Calculated properties

## Cs2Mn3Te4 in Ibam, compare: mixture
RPBE results
GGA-RPBE energy gap: 1.55 eV